CuCdLa₂Si₂ (space group P6̄m2, hexagonal); PET-OMat-S (machine-learned potential) (remark: without LO-TO splitting); top optical phonon 319 cm-1